Calculated properties

## monoclinic Nb3TaAsP3 (Cm, no. 8)
AM05 results
remark: doubtful: it includes the strain energy of another functional's geometry
ΔE_mix vs. Cm Nb4AsP3 and Cm Ta4AsP3: 0.208 meV per atom